SrVF₆ (R3̄m), -1% biaxial strain in the (11-20) plane
functional: SevenNet-l3i5+D3(BJ) (machine-learned potential)
lowest Γ-point phonon frequency excluding acoustic modes (imaginary reported as negative): -36.31 cm⁻¹

TlNaCdO₂ (C2/m)
functional: PBEsol
remark: doubtful
static relative permittivity: 18.4

CaMgAu₂Al (I4̄m2)
functional: HSE06
density of states within about 0.2 eV of the Fermi energy: 0.454 states/eV per atom

Zn6S2SeTe3 (P3m1)
functional: LDA
computed band-gap energy: 0.16 eV

Rb₄ZnSb₂ (R3̄m)
functional: PET-OMAD-S (machine-learned potential)
V/N: 45.8 A^3/atom

K₂NaBi (F4̄3m)
functional: PBEsol
vL (polycrystal): 2.574 km s⁻¹
transverse elastic wave velocity in the polycrystal: 1.399 km s⁻¹
ΘD (elastic): 143.0 K

Ti₃MoIr₂ (Cmmm)
functional: PBEsol
density of states within about 0.2 eV of the Fermi energy: 0.434 states/eV per atom

BeS (P42/mnm)
functional: QSGW
computed direct gap Eg,dir: 5.922 eV

NiAgIn (Imma)
functional: PBEsol
B0: 103 GPa

LaAlSeS (Pm)
functional: PBEsol
remark: doubtful: the cell and its end members may not have kept one structure
mixing energy relative to LaAlSe₂ and LaAlS₂ in the Pmn21 structure: 17.09 meV/atom

CaZn3O4 (P-4m2)
functional: MACE-MPA-0+D3(BJ) (machine-learned potential)
B0: 107 GPa

LaAg₃Al (Cm)
functional: rev-vdW-DF2
remark: doubtful: it includes the strain energy of another functional's geometry
ΔHf: -0.24 eV per atom

Ag₃Ga (Pm3̄m), +1.6% biaxial strain in the (111) plane, other dimensions held
functional: rSCAN
density of states within about 0.2 eV of the Fermi energy: 0.311 states/eV per atom
⟨vF⟩: 11.66 10⁵ m/s

BeZnS₂ (P3m1)
functional: TASK
hole effective mass (harmonic mean over directions): 0.625 m0

Tl₂Ga₂Se₃Te (R3m)
functional: HSE06+D3(BJ)
ΔHf: -0.34 eV per atom

RbMgH₂F (P4/mmm), +2.25% uniaxial strain along [110], other dimensions held
functional: r2SCAN
static relative permittivity: 8.6